DFT results

Compound; Case; Method; Remark; Mean CN_eff(La); Average bond length around lanthanum [angstrom]; Average Bader charge of La [e]; Smallest lanthanum–lanthanum spacing [angstrom]; Minimum distance r_min from La to the O vacancy site [angstrom]; Mean bond-vector change far from the dopant atoms [angstrom]
self-supporting (101)-cut sheet of tetragonal anatase (I41/amd) TiO2 made up of 6 layers of cations; 2×1 cell, bare, 2 La and 1 V_O per 39 Å² cell with La substituted for Ti, dopants in the middle layers; r²SCAN+rVV10; not checked against measurements; 6.65; 2.507; 2.24; 3.87; 2.81; 0.05